DFT results

the gas-phase dissociation SiH(NH2)2⁻ → SiH(NH2) + NH2⁻ | ωB97M-V//ωB97X-D3(BJ) (remark: not checked against measurements) | ΔE of dissociation at 0 K 2.86 eV
unimolecular dissociation pathway SiCl3(NCO)⁻ → NCO⁻ + SiCl3 in vacuum | ωB97M-V//ωB97X-D3(BJ) (remark: not checked against measurements) | ΔE of dissociation at 0 K 2.28 eV
the gas-phase dissociation Rh(C5Me5)(CO)⁺ → Rh(CO)⁺ + C5Me5 | ωB97M-V//ωB97X-D3(BJ) (remark: not checked against measurements) | ΔE of dissociation at 0 K 4.52 eV
gas-phase dissociation HfCl3(OSiMe3)⁻ → HfCl3 + OSiMe3⁻ | ωB97M-V//ωB97X-D3(BJ) (remark: not checked against measurements) | ΔE of dissociation at 0 K 4.01 eV
the gas-phase dissociation SeO2Br⁻ → SeO2 + Br⁻ | ωB97M-V//ωB97X-D3(BJ) (remark: not checked against measurements) | ΔE of dissociation at 0 K 1.35 eV
gas-phase dissociation ZnMe(NMe2)⁺ → ZnMe + NMe2⁺ | ωB97M-V//ωB97X-D3(BJ) (remark: not checked against measurements; unsure, as CCSD(T) disagrees; a structure keeps a stray imaginary mode; a ground state's spin is unsure; the ion is taken intact, though it has a lower isomer) | ΔE of dissociation at 0 K 4.44 eV
reaction CFCl2⁺(g) → CCl2(g) + F⁺(g) | ωB97M-V//ωB97X-D3(BJ) (remark: not checked against measurements) | ΔE of dissociation at 0 K 13.49 eV
gas-phase dissociation SiH3(iPr)⁺ → SiH3 + iPr⁺ | ωB97M-V//ωB97X-D3(BJ) (remark: not checked against measurements) | ΔE of dissociation at 0 K 1.43 eV